DFT results

formula & symmetry & system & theory & remark & result \\
\hline
Mg2ZnS3 & Cc & Mg vacancy, site 4a at 0 0.08 0 & r2SCAN with HSE06 band edges & further charges may be stable & luminescence band width at room temperature for capture of an electron by the defect with charge -1 0.41 eV \\
Na₂SrMg(PO₄)₂ & C2/c & (001) surface plane, a half-occupied layer of Sr termination above O & DFT-r2SCAN & - & calculated Eg,surf 4.96 eV \\
Na₂Si₂O₅ & P2₁/c & (110) surface plane, O termination above Na₂O₃, from the bulk band edges & DFT-r2SCAN & - & ionization potential 7.20 eV \\
MgNb₂O₆ & Pbcn & point defect Pm(Mg), defect formation energy minimized over growth conditions & r2SCAN with HSE06 band edges & further charges may be stable & ΔEf(q = +1) with the Fermi energy at the VBM -2.71 eV; ΔEf(q = 0) with the Fermi energy at the VBM 1.64 eV \\
KBePO4 & Pna21 & N on O's site, site 4a at 0.25 0.04 0.23 & r2SCAN with HSE06 band edges & - & luminescence band width at room temperature for capture of an electron by the defect with charge 0 0.92 eV \\
LiSi₂N₃ & Cmc2₁ & point defect Pr(Li) & r2SCAN with HSE06 band edges & 4f levels left out & E(2+/+) - E_VBM 3.92 eV; E_CBM - E(2+/+) 2.59 eV; E(+/0) - E_VBM 4.69 eV; E_CBM - E(+/0) 1.81 eV; E(0/−) - E_VBM 5.28 eV; E_CBM - E(0/−) 1.22 eV \\
Ag₃SiF₇ & Cm & (010) surface plane, Ag termination above 2 F & DFT-r2SCAN & - & occupied surface-state energy relative to the VBM 0.34 eV; mean tensile surface stress (τ11 + τ22)/2 0.6 N/m \\
pyrite-type CdS₂ & Pa3̄ & point defect Hᵢ & DFT-HSE06 & - & E(+/−) - E_VBM 0.57 eV; E_CBM - E(+/−) 1.63 eV \\
Cu₂MgSnSe₄ & I4̄ & point defect Al(Sn), defect formation energy minimized over growth conditions & r2SCAN with HSE06 band edges & - & formation energy with the Fermi level at midgap 0.40 eV \\
K₂PbCr₂O₈ & R3̄m & (0001) surface plane, K termination above 3 O & DFT-r2SCAN & - & mean tensile surface stress (τ11 + τ22)/2 0.3 N/m \\
MnNb₃O₆ & C2/m & - & DFT-r2SCAN & - & formation energy per atom -2.52 eV per atom \\
baddeleyite (ZrO₂) & - & Ti(Zr)–Si(Zr) pair & DFT-HSE06 & - & E(+/0) - E_VBM 0.81 eV; E_CBM - E(+/0) 4.40 eV; E(0/−) - E_VBM 3.63 eV; E_CBM - E(0/−) 1.58 eV \\
monoclinic Cu₂GeS₃ & Cc & point defect Sb(Ge) & DD-RSH-CAM & further charges may be stable & E(0/−) - E_VBM 0.79 eV; E_CBM - E(0/−) 0.70 eV \\
tetragonal GeO₂ & - & point defect Al(Ge) & DFT-HSE06 & shallow levels aren't counted & highest stable q 0 e; lowest stable charge state -1 e \\
MgVO₃ & Cmcm & neutral point defect Va(Mg), at the Mg-rich extreme & r2SCAN+U & - & total magnetic moment change ΔM 0.0 μ_B \\
Ho4NiGa12 & Im-3m & (110) surface, ending in half a plane of Ga over 2 Ga and Ho2NiGa2 & DFT-r2SCAN & - & work function 4.17 eV \\